| compound | symmetry | method | result |
|---|---|---|---|
| C₁₀H₁₁Br₂CuNO₅S | P-1, No. 2 | r²SCAN+rVV10 | average Bader volume per Br atom 35.2 Å^3 |
| Ga₄MgSn₃Sr₂ | P-4m2, No. 115 | r2SCAN | average Bader volume per Sr atom 21.8 Å^3; average Bader volume per Mg atom 9.3 Å^3; average Bader volume per Ga atom 27.3 Å^3; average Bader volume per Sn atom 31.6 Å^3 |
| Co₇Sn₆Y₄ | Im-3m, No. 229 | r2SCAN | average Bader volume per Y atom 15.1 Å^3; average Bader volume per Co atom 16.5 Å^3; average Bader volume per Sn atom 24.1 Å^3 |
| B₂Fe₅Nb₂Ta | P4/mbm, No. 127 | r2SCAN | average Bader volume per Ta atom 13.7 Å^3; average Bader volume per Nb atom 12.8 Å^3; average Bader volume per Fe atom 11.7 Å^3; average Bader volume per B atom 8.4 Å^3 |